When CSiTa2 in P63/mmc, hexagonal is calculated with HSE06, the calculated E_g is 0.00 eV.

When calcium titanate-type Al2MgO4 (uniaxial strain ε = +1% along [001]) is calculated with HSE06, the calculated minimum direct band gap is 7.034 eV.